* Ir2PtNiSi4 [Pm]: DFT-PBE average volume per atom 14.3 A^3/atom
* ZrTaNb₄N₆ [P3m1, trigonal]: PET-OMat-S (machine-learned potential) average volume per atom 11.2 A^3/atom
* Ti₅Nb₂NiSi₈ [Pm, monoclinic]: PET-OMat-S (machine-learned potential) average volume per atom 14.9 A^3/atom
* K₂BaMgP₂O₈ [P-3m1, trigonal], ε_biax = -0.5% in the (0001) plane: PET-OMat-S+D3(BJ) (machine-learned potential) average volume per atom 13.2 A^3/atom
* B2 CoAl [Pm-3m]: DFT-PBEsol average volume per atom 11.2 A^3/atom
* Ti8Mo4CN3 [P-3m1], at 12 GPa: DFT-PBEsol average volume per atom 12.2 A^3/atom
* FeC₂N₂Te₂ [C2/m, monoclinic]: DFT (LDA) average volume per atom 17.1 A^3/atom
* ReMoO₆ [P6/mmm, hexagonal]: DFT-PBEsol average volume per atom 14.8 A^3/atom
* ScNbS3 [R-3]: DFT-PBE average volume per atom 19.8 A^3/atom
* rock-salt CaSe [Fm-3m, cubic], +1.2% [111] uniaxial strain: DFT-PBEsol average volume per atom 25.5 A^3/atom
* In₃As₂Sb [I-4m2, tetragonal]: PET-MAD-S 1.6 (machine-learned potential) average volume per atom 30.5 A^3/atom
* Ti₂W₂AlC₃ [P3m1, trigonal], ε_biax = +1% in the (0001) plane: DFT-PBE average volume per atom 12.2 A^3/atom